DFT results

At the r2SCAN+U level, monoclinic Na₂MnFeO₄ (P2/m) shows a net moment of 0.0 μB per atom.

According to DFT-r2SCAN, monoclinic Na₂Al₂SnS₆ (C2/m) has a nearest neighbours (Al–S) of 2.42 Å, a nearest neighbours (Sn–S) of 2.53 Å and a nearest neighbours (Na–S) of 2.85 Å.

At the DFT-r2SCAN level, tin-119 Mössbauer spectra of hexagonal Ti₄CuSnC₂ (P6̄m2) shows an isomer shift against CaSnO3 or SnO2 (Sn) of 2.03 mm/s, a quadrupole splitting (Sn) of 2.40 mm/s, a field gradient Vzz (Sn) of -28.9 ×10²¹ V/m² and a field gradient's asymmetry (Sn) of 0.00.

According to DFT-r2SCAN, monoclinic Rb₃Pm₂SmO₆ (C2/m) (remark: 4f levels left out) has an energy above hull of 0.0 meV/atom and a density of 5.96 g/cm³.

According to DFT-r2SCAN, orthorhombic ThAs₂ (Pnma) has a computed band gap with spin-orbit coupling of 0.00 eV.

According to DFT-r2SCAN, rhombohedral AgNiTe₂ (R3̄m) has an electrons per atom (filled shells, Ag 4d) of 9.9, a band centre from the Fermi level (filled shells, Ag 4d) of -4.58 eV, an electrons per atom (filled shells, Ni 3d) of 8.8, a band centre from the Fermi level (filled shells, Ni 3d) of -2.21 eV, an electrons per atom (filled shells, Te 5s) of 1.9 and a band centre from the Fermi level (filled shells, Te 5s) of -11.80 eV.

According to r2SCAN+U, trigonal NaTlNpF₆ (P3̄1c) has a magnetisation of 0.19 T.

According to DFT-r2SCAN, Y4ZnN3 (P63/mmc) has a shear modulus of 65.9 GPa, a Young's modulus of 165 GPa, a Poisson ratio of 0.25, a density of 5.60 g/cm³, a hydrostatic bulk modulus of 109 GPa and a universal anisotropy index of 0.27.